W2Te3S (Cm) by HSE06 => m_e* 0.48 m_0
AuTa (P4/mmm, No. 123), (110) surface plane, 12.2-Å-thick slab by HSE12s => E_vac − E_F 4.3 eV
Sr3GeO5 (P-43m, No. 215), point defect O(i)^0, 36-atom supercell, elemental reference states by r2SCAN => energy of formation -0.2 eV
TaAlBa2O6 (R-3m, No. 166), point defect Cd(Al) (site 1 of 2), substituted fraction x = 1/4 by PET-OMat-S (machine-learned potential) => substitution energy 5.6 eV
NiSrAs2 (Cmcm, No. 63) by r2SCAN-L (remark: doubtful: it includes the strain energy of another functional's geometry) => ΔE_f -0.8 eV atom⁻¹
PtIr2Sc4 (R-3m, No. 166), (10-11) surface plane, 11.5-Å-thick slab by PBEsol => γ_surf 1.8 J m-2
VTiC2, (11-20)-oriented slab, approximately 7 Å thick, indexed in the unit cell of the ordered structure by r2SCAN (remark: doubtful) => E_vac − E_F 4.1 eV
Al2ScSi (I-4m2, No. 119), point defect Pb(Si), 11.1% Pb substitution by r2SCAN+SOC => electronic density of states near the Fermi level (within about 0.4 eV) 0.343 states/eV per atom
CoCl3, neutral Cl vacancy in a sheet, 32-atom cell by HSE06 (remark: doubtful: the cell may not be fully relaxed) => electron affinity (EA) 5.8 eV
MoSiGe (I4mm, No. 107) by PBEsol => electronic density of states near the Fermi level (within about 0.4 eV) 0.174 states/eV per atom
CoMg4 (Pm-3m) by PET-OMat-S (machine-learned potential) => ΔE_f 0.3 eV atom⁻¹
CoNaF3 (Pnma, No. 62), (100) surface plane, 5.6-Å-thick slab by PBEsol (remark: not the ground state) => largest local spin magnetic moment μ_spin 2.520 Bohr magnetons
PdTl2ClBr3 (Amm2, No. 38), (010) surface plane, 20.2-Å-thick slab by PBEsol => electron affinity (EA) 4.2 eV
TiInF5 (Imm2, No. 44) by r2SCAN (remark: doubtful) => m_e* 3.26 m_0
Sc2FeIn (P4/mmm), (110) surface, 6.7 Å film by r2SCAN => net magnetic moment μ 0.3 μB per atom
Bi5SbSe3Te6 (Cm, No. 8), two-dimensional structure, 2L by HSE12 (remark: doubtful) => ionization potential 5.7 eV